DFT results

Crystal; System; Theory; Remark; Result
RuH(PF₃)₄(ads) → Ru(PF₃)₄(ads) + H(ads) on Al-terminated RuAl(100); -; harmonic transition-state theory on RPBE//rev-vdW-DF2; only an estimate, as no saddle converged; "log10(kf/s⁻¹) at 200 °C 8.0; log10(kf/s⁻¹) at 300 °C 8.9; log10(kf/s⁻¹) at 400 °C 9.4; log10 of the site-normalized backward rate constant in s⁻¹ at unit coverages, 300 °C 6.4"
monoclinic Ga₂O₃; Mg_Ga center, lowest formation energy configuration for each q; DFT-HSE06; "the supercell may bias an open shell's anisotropy; not checked against measurements"; "lowest principal value of the force dipole tensor at defect charge q = +1, Fermi level at the top of the valence band (positive when it dilates the crystal) 1.8 eV; P2 (principal elastic dipole components ordered P1 ≤ P2 ≤ P3, positive = expansive), q = +1, EF = E_VBM 7.4 eV; maximum eigenvalue of the elastic dipole tensor Pij for q = +1 and EF = E_VBM (positive = expansive) 8.9 eV"